First-principles data

formula; symmetry; system; functional; remark; result
Sr4Ag; Pm-3m; -; DFT (PBEsol); without LO-TO splitting; maximum zone-center phonon frequency (no LO-TO splitting) 145 cm⁻¹
BaGeAs₂O₈; C2/m; (001) plane strained biaxially by -1%; PET-MAD-S 1.6 (machine-learned potential); -; "ΔE vs. the undeformed cell 1.731 meV atom⁻¹; average in-plane stress (σxx + σyy)/2 (tensile > 0) -1.990 GPa"
Ni4N; Pm-3m; -1.6% biaxial strain in the (001) plane; DFT (PBEsol); -; volume per atom 9.7 Å³ per atom
lead zinc selenide PbZnSe₂; Cm; -; HSE06 hybrid DFT; -; theoretical electronic band gap 1.10 eV
NiCuTe; F-43m; at 20 GPa; r2SCAN meta-GGA; -; wavenumber of the lowest-lying optical phonon at the Brillouin zone centre (negative if imaginary) 168.8 cm⁻¹
Sn5Se3Te2; C2/m; -; HISS+SOC; -; theoretical electronic band gap 0.00 eV
La₂TeSeO₆F₂; P1; -; DFT (PBEsol); -; bulk elastic modulus 28 GPa
scandium hafnium nitride Sc₂HfN; Immm; (001) plane strained biaxially by -1.2%; PET-OMat-S (machine-learned potential); -; wavenumber of the lowest-lying optical phonon at the Brillouin zone centre (negative if imaginary) 157.1 cm⁻¹